First-principles data

| Crystal | Symmetry | Case | Functional | net magnetic moment of the simulation cell (spin only) [Bohr magnetons] |
|---|---|---|---|---|
| Ge3 N8 Si1 Sn2 | C2 | neutral Ge vacancy defect (site 1 of 2), supercell of 28 atoms | PBE | 4.001 |